{"compound": "Zr2PdSb3", "space_group": "P-4m2", "method": "DFT (PBEsol)", "c-axis resistivity scaling figure of merit (ρ0λ) [10⁻¹⁶ Ω m²]": 69.41}